Computed values

interstitial H near the interface of SiO2 on Si0.75Ge0.25(001) strained to Si, 2.0 Å into the amorphous SiO2 from interface 2, bonded to 1 O at charge +1, bonded to 1 H at charge -1 | TASK (remark: one site in one model; a metastable level in HSE06; the defect moves or rebonds away from this site; its depth differs with its charge; the same calculation in HSE06 missed its lab check) | 0/-1 CTL relative to the Si0.75Ge0.25 VBM 0.37 eV